Simulation summary

compound, system, method, remark, bond length F-Xe [Å], bond length F-Hf (to the surface) [Å], height above the adsorbate-free surface's top heavy atom [Å]
amorphous HfO2 with 6.7 F atoms/nm², "F atom (bonded to Xe, and to Hf of the surface) of intact adsorbed XeF2, coverage 0.84 per nm²", r²SCAN+rVV10, "one small patch, and a learned potential made the glass; the surface is metastable, as it has a lower form; at best metastable, as a reacted form is lower", 2.10, 2.19, -0.5